dried amorphous SiO2, with strained, exposed Si and 1.4 free OH per nm², reaction Mo(CO)6 → MoC6O6* (in which the surface's Si-O bond parts), 1.45 nm² cell, gas at 10 Pa | transition-state theory on optB88-vdW//r2SCAN+rVV10 (remark: r2SCAN+rVV10 missed its lab check on sticking probabilities; one patch of a glass that a learned potential made; the slab has a lower form; with estimated vibrations) | lg(k/s⁻¹) for the reaction starting from the adsorbed state, 250 °C -1.3
amorphous HfO2 with 6.7 OH per nm², reaction O-[C4H12NSi]* + Hf(OtBu)4 → O-Hf(OtBu)3* + [C4H12NSi]OtBu (Hf(OtBu)4 = tetrakis(tert-butoxo)hafnium) at a full inhibitor layer of bis(dimethylamino)dimethylsilane (bound by SiMe2(NMe2)2 + H* → SiC4H12N* + C2H7N; 1.7 per nm²), 1.19 nm² cell, gas at 10 Pa | transition-state theory on rev-vdW-DF2//r2SCAN+rVV10 (remark: not checked against measurements; crowded by its periodic images; from a constrained structure, not a true saddle; one patch of a glass that a learned potential made; with estimated vibrations) | lg(k/s⁻¹) for the reaction starting from the adsorbed state, 250 °C -12.1
amorphous Si3N4 with 4.3 NH2 and 4.3 NH per nm², reaction Ru(cymene)(chd) → Ru(cymene)* + chd (Ru(cymene)(chd) = (1,3-cyclohexadiene)(p-cymene)ruthenium), 1.16 nm² cell, gas at 10 Pa | transition-state theory on HSE06-D3(BJ)//r2SCAN+rVV10 (remark: r2SCAN+rVV10 missed its lab check on sticking probabilities; a lower path may exist; its edge-sharing tetrahedra may be unusually reactive; one patch of a glass that a learned potential made; the slab has a lower form; with estimated vibrations) | lg(k/s⁻¹) for the reaction starting from the adsorbed state, 250 °C -15.6
bare ruthenium(0001), reaction Hf(NEtMe)4 → C12H31HfN4* + H* (by C-H scission; Hf(NEtMe)4 = tetrakis(ethylmethylamido)hafnium) at a full inhibitor layer of acetylacetone (enol) (bound by Hacac → C5H7O2* + ½ H2; 2.5 per nm²), 1.57 nm² surface unit cell, gas-phase pressure of 10 Pa | transition-state theory on optB88-vdW//r2SCAN+rVV10 (remark: not checked against measurements; an unconfirmed saddle; the inhibitors move aside, over an unknown barrier; with estimated vibrations) | lg(k/s⁻¹) for the reaction starting from the adsorbed state, 250 °C -5.5
amorphous Al2O3 with 7.2 OH/nm², reaction Mo(CO)6 → Mo(CO)5* + CO at a full inhibitor layer of ethanol (bound by EtOH + OH* → C2H5O* + H2O; 5.4 per nm²), 1.11 nm² surface unit cell, gas-phase pressure of 10 Pa | transition-state theory on rev-vdW-DF2//r2SCAN+rVV10 (remark: not checked against measurements; a higher saddle may lie on the way; a surface atom is drawn up, over an unknown barrier; an unconfirmed saddle; one patch of a glass that a learned potential made; the slab has a lower form; with estimated vibrations) | lg(k/s⁻¹) for the reaction starting from the adsorbed state, 250 °C -16.2